Computed values

At the r2SCAN+rVV10 level, ordered PdTe₀.₅Se₁.₅ (C2/m) shows an average QTAIM charge of Pd of 0.15 e, an average QTAIM charge of Te of 0.31 e and an average QTAIM charge of Se of -0.20 e.
According to r2SCAN+rVV10, TiTeS (P3m1) has an average QTAIM charge of Ti of 1.65 e, an average QTAIM charge of Te of -0.60 e and an average QTAIM charge of S of -1.04 e.
According to r2SCAN meta-GGA, YRh₂Si₂ (I4/mmm) has an average QTAIM charge of Y of 1.77 e, an average QTAIM charge of Rh of -1.09 e and an average QTAIM charge of Si of 0.20 e.
According to r2SCAN meta-GGA, Sr₂HfZrAs₄ (P2/m) has an average QTAIM charge of Sr of 1.39 e, an average QTAIM charge of Hf of 1.89 e, an average QTAIM charge of Zr of 1.85 e and an average QTAIM charge of As of -1.63 e.
At the r2SCAN+rVV10 level, La₂USe₅ (Pnma) shows an average QTAIM charge of La of 1.84 e, an average QTAIM charge of U of 1.99 e and an average QTAIM charge of Se of -1.13 e.
At the r2SCAN meta-GGA level, La₈FeGa₂ (C2/m) shows an average QTAIM charge of La of 0.64 e, an average QTAIM charge of Fe of -1.61 e and an average QTAIM charge of Ga of -1.77 e.
According to r2SCAN meta-GGA, ScTiZnAl (I4̄m2) has an average QTAIM charge of Sc of 1.33 e, an average QTAIM charge of Ti of 0.82 e, an average QTAIM charge of Zn of -1.20 e and an average QTAIM charge of Al of -0.95 e.
According to r2SCAN+rVV10, Ba5Sb4 (Cmce) has an average QTAIM charge of Ba of 1.27 e and an average QTAIM charge of Sb of -1.58 e.
According to r2SCAN meta-GGA, K₂TlRhF₆ (Fm3̄m) has an average QTAIM charge of K of 0.92 e, an average QTAIM charge of Tl of 0.93 e, an average QTAIM charge of Rh of 1.62 e and an average QTAIM charge of F of -0.73 e.
According to r2SCAN meta-GGA, FePd₁₂Al₃ (P4/mmm) has an average QTAIM charge of Fe of 0.85 e, an average QTAIM charge of Pd of -0.51 e and an average QTAIM charge of Al of 1.74 e.
At the r2SCAN+rVV10 level, S (Cc) shows an average QTAIM charge of S of 0.00 e.
According to r2SCAN+rVV10, RaSr₂S₃ (P3̄m1) has an average QTAIM charge of Ra of 1.47 e, an average QTAIM charge of Sr of 1.53 e and an average QTAIM charge of S of -1.51 e.
According to r2SCAN+rVV10, C7H4N4O3Zn (P21/c) has an average QTAIM charge of Zn of 1.33 e, an average QTAIM charge of C of 1.03 e, an average QTAIM charge of O of -1.26 e, an average QTAIM charge of N of -1.32 e and an average QTAIM charge of H of 0.13 e.
According to r2SCAN meta-GGA, CuZn₄ (Cm) has an average QTAIM charge of Cu of -0.25 e and an average QTAIM charge of Zn of 0.06 e.
According to r2SCAN meta-GGA, Sc₃Cu₂Zn₄ (C2/m) has an average QTAIM charge of Sc of 1.54 e, an average QTAIM charge of Cu of -0.93 e and an average QTAIM charge of Zn of -0.69 e.
At the r2SCAN meta-GGA level, Ca₂Co₂Ni₁₅ (R3̄m) shows an average QTAIM charge of Ca of 1.37 e, an average QTAIM charge of Co of 0.20 e and an average QTAIM charge of Ni of -0.21 e.
According to r2SCAN meta-GGA, Sc₃Au₄Zn₂ (Amm2) has an average QTAIM charge of Sc of 1.67 e, an average QTAIM charge of Au of -1.30 e and an average QTAIM charge of Zn of 0.10 e.
At the r2SCAN+rVV10 level, C17H17N3Zn (C2/c) shows an average QTAIM charge of N of -1.31 e, an average QTAIM charge of H of 0.03 e, an average QTAIM charge of Zn of 1.00 e and an average QTAIM charge of C of 0.14 e.
According to r2SCAN+U, KFeF3 (Cmmm) has an average QTAIM charge of K of 0.90 e, an average QTAIM charge of Fe of 1.59 e and an average QTAIM charge of F of -0.83 e.
At the r2SCAN meta-GGA level, MnRh₂Pt (P4/mmm) shows an average QTAIM charge of Mn of 1.00 e, an average QTAIM charge of Rh of -0.18 e and an average QTAIM charge of Pt of -0.63 e.
At the r2SCAN+rVV10 level, Ba₂Pb(OH)₆ (R3̄) shows an average QTAIM charge of Ba of 1.64 e, an average QTAIM charge of Pb of 1.34 e, an average QTAIM charge of O of -1.34 e and an average QTAIM charge of H of 0.57 e.
At the r2SCAN meta-GGA level, CsPdTc₂O₈ (C2/m) shows an average QTAIM charge of Cs of 0.93 e, an average QTAIM charge of Pd of 1.02 e, an average QTAIM charge of Tc of 2.52 e and an average QTAIM charge of O of -0.87 e.
According to r2SCAN+rVV10, ReCl₆ (R3̄) has an average QTAIM charge of Re of 2.10 e and an average QTAIM charge of Cl of -0.35 e.
According to r2SCAN meta-GGA, Ca₃CuRhO₆ (C2/c) has an average QTAIM charge of Ca of 1.58 e, an average QTAIM charge of Cu of 1.07 e, an average QTAIM charge of Rh of 1.50 e and an average QTAIM charge of O of -1.22 e.
At the r2SCAN meta-GGA level, Cs₂CdZnF₆ (Fm3̄m) shows an average QTAIM charge of Cs of 0.91 e, an average QTAIM charge of Cd of 1.49 e, an average QTAIM charge of Zn of 1.52 e and an average QTAIM charge of F of -0.81 e.
At the r2SCAN meta-GGA level, Zr₃O₃N₂ (Cm) shows an average QTAIM charge of Zr of 2.53 e, an average QTAIM charge of O of -1.38 e and an average QTAIM charge of N of -1.73 e.
According to r2SCAN meta-GGA, Mn₂Zn₅ (C2/c) has an average QTAIM charge of Mn of 0.38 e and an average QTAIM charge of Zn of -0.15 e.
At the r2SCAN meta-GGA level, YNi₄Pt (F4̄3m) shows an average QTAIM charge of Y of 1.70 e, an average QTAIM charge of Ni of -0.19 e and an average QTAIM charge of Pt of -0.93 e.
At the r2SCAN meta-GGA level, Cs₅BiMo₄O₁₆ (C2/c) shows an average QTAIM charge of Cs of 0.90 e, an average QTAIM charge of Bi of 2.08 e, an average QTAIM charge of Mo of 2.67 e and an average QTAIM charge of O of -1.08 e.
According to r2SCAN+rVV10, C₂H₃N₅O₂ (P2₁/c) has an average QTAIM charge of C of 0.89 e, an average QTAIM charge of H of 0.11 e, an average QTAIM charge of O of -0.47 e and an average QTAIM charge of N of -0.23 e.
At the r2SCAN meta-GGA level, OsSi (Pm3̄m) shows an average QTAIM charge of Os of -1.08 e and an average QTAIM charge of Si of 1.08 e.
At the r2SCAN meta-GGA level, SrAg2Zn (Pnma) shows an average QTAIM charge of Sr of 1.36 e, an average QTAIM charge of Ag of -0.63 e and an average QTAIM charge of Zn of -0.10 e.